Crystal; Symmetry; Case; Functional; Remark; Result; measured
YCuAs₂; I4/mmm, No. 139; (100) surface plane, t_film = 5.8 Å; DFT-r2SCAN; -; DOS within ~0.2 eV of EF 0.482 states/eV per atom; -
Sr₂Pt₄Ga₃Sn; P4̄m2, No. 115; neutral Snᵢ, 30 atoms per supercell, pure elements as reference; MACE-MPA-0 (machine-learned potential); doubtful: a label or description may not fit the structure that was computed; formation energy E_f 1.40 eV; -
Ga2AlPSb2; P1; Sn substituting for P (next to 3 Al and 1 Ga), 1 in 6; DFT-HSE06; -; "calculated widest band gap in the vicinity of the Fermi level 0.587 eV; calculated ε(lowest unoccupied) − ε(highest occupied) 0.000 eV"; -
beta-cristobalite SiO₂; I4̄2d, No. 122; -; DFT-HSE06; -; calculated electronic band gap 7.59 eV; SiO2 (quartz, P3121): band gap = 9.0 eV (approximate)
Ba₂ScBiO₆; Fm3̄m, No. 225; -; DFT-HSE06; -; "calculated widest band gap in the vicinity of the Fermi level 3.664 eV; calculated ε(lowest unoccupied) − ε(highest occupied) 3.664 eV"; -
Ag₄TeO₄S; P2₁3, No. 198; C_S, 1/4 substitution; DD-RSH-CAM; doubtful: a hybrid seldom loses a moment, so this one has probably kept a false state from its start; "calculated widest band gap in the vicinity of the Fermi level 0.774 eV; calculated ε(lowest unoccupied) − ε(highest occupied) 0.774 eV; total spin moment ms of the cell 0.000 μB; maximum local spin moment 0.273 μB"; -
Ag₂SbAsSe₂; Pmn2₁, No. 31; -; WC; doubtful: it includes the strain energy of another functional's geometry; formation energy -0.02 eV/atom; -
AgBSe₂; -; Ga_B in a sheet, 1/8 substitution; DFT-PBEsol; -; E_vac − E_CBM 4.13 eV; -
MgLaRhGe₂; I4̄m2, No. 119; -; DFT-PBEsol; -; mean atomic volume 19.3 Å3/atom; -
Li₂Ta₃N₅; C2/m, No. 12; Nb_Ta (site 2 of 3), Nb doping level: 5.56%; BLYP; -; DOS within ~0.4 eV of EF 0.143 states/eV per atom; -
GaAlIn₃BP₆; Cm, No. 8; -; DFT-HSE06; -; calculated electronic band gap 1.28 eV; -
Hf2Zr2SnSe10; P-3m1; neutral Se vacancy (site 3 of 5), 45-atom cell, from the pure elements; SevenNet-l3i5+D3(BJ) (machine-learned potential); -; formation energy E_f 2.79 eV; -
Ba3Ca; P4/mmm; neutral Ba-on-Ca antisite, 32-atom cell; SG4; -; DOS within ~0.4 eV of EF 1.524 states/eV per atom; -
LaPdGaAl₂; Imm2, No. 44; -; HSE12s+SOC; -; calculated electronic band gap 0.00 eV; -
MgSc4RuGa2; R-3m; neutral Ga-on-Ru antisite, 32-atom cell; DFT-PBEsol; -; DOS within ~0.4 eV of EF 0.451 states/eV per atom; -
cubic BaMoO₃; -; Sn_Mo, 1/8 substitution; optPBE-vdW; doubtful: it includes the strain energy of another functional's geometry; substitutional energy 2.16 eV; -
VMo₂TaS₈; P3m1, No. 156; neutral Ta_Mo (site 2 of 2), calculated in a cell of 36 atoms; rVV10; doubtful; "DOS within ~0.4 eV of EF 0.391 states/eV per atom; spin polarization around the Fermi energy -12.30 %; total spin moment ms of the cell 2.745 μB"; -
TlCdInBr₆; P312, No. 149; (112̄0) surface plane, t_film = 14.0 Å; DFT-HSE06; -; E_vac − E_CBM 3.89 eV; -
MgRuO₄; P2/c, No. 13; (001) surface plane, t_film = 10.1 Å; DFT-PBEsol; -; WF 5.70 eV; -
Hf4TiSSe9; Cm; sheet, 1 layer; vdW-DF3-opt1; -; E_vac − E_CBM 5.47 eV; -
K₂LiAlP₂; Ibam, No. 72; -; DFT-PBEsol; -; "a 6.092 Å; cell length b 14.66 Å; lattice parameter c 6.057 Å; density 2.137 g/cc; mean nearest-neighbour distance 2.734 Å; Al–neighbour distance averaged over the 4 closest atoms 2.421 Å"; -
A15 Nb3Ge; Pm-3n; -; MS-PBEl; -; DOS within ~0.4 eV of EF 1.068 states/eV per atom; -
MgZn₃W₄N₈; C2/m, No. 12; -; DFT-r2SCAN; -; "hole eff. mass (directional harmonic avg.) 0.570 m0; alloy formation enthalpy from the P63/mmc parent compounds MgWN₂ and ZnWN₂ -1.474 meV/atom"; -
CaAu2AgZn2; P-3m1; -; DFT-r2SCAN; -; formation energy -0.45 eV/atom; -
Sn₅Ge₄Si₃; Pm, No. 6; neutral V_Si (next to 4 Sn), 24 atoms per supercell, pure elements as reference; r2SCAN+rVV10+SOC; doubtful: it includes the strain energy of another functional's geometry; formation energy E_f 0.97 eV; -
2H-WTe₂; -; Ni_W, 1/8 substitution; rVV10; doubtful: the moment doesn't fit the electron count, so bands are partly filled on this k-mesh; "total spin moment ms of the cell 0.955 μB; maximum local spin moment 0.303 μB"; -
Mg₂Zn₃SSe₄; Imm2, No. 44; -; DFT-HSE06; -; calculated Eg (direct) 2.797 eV; -
zincblende BePo; -; (110) surface plane, t_film = 12.3 Å; PET-MAD-S 1.6 (machine-learned potential); -; γ_surf 0.41 J m⁻²; -
Nb₄AlC₃; P6₃/mmc, No. 194; Li_Al, Li doping level: 25%; DFT-r2SCAN; -; "a 3.140 Å; lattice parameter c 24.61 Å; ⟨d⟩ from the doped site to its 12 NNs 3.155 Å; change in cell volume per atom 1.264 %"; -
Ca₂LaCu; P4mm, No. 99; -; DFT-r2SCAN; -; DOS within ~0.4 eV of EF 1.054 states/eV per atom; -
MgY2Ga2; P4/mbm; (100) surface, 3.7 Å film; HISS+SOC; -; calculated electronic band gap 0.00 eV; -
SnSiO₄; Cmmm, No. 65; Ge_Si, 1/4 substitution; DFT-HSE06; -; "calculated widest band gap in the vicinity of the Fermi level 3.885 eV; calculated ε(lowest unoccupied) − ε(highest occupied) 3.885 eV"; -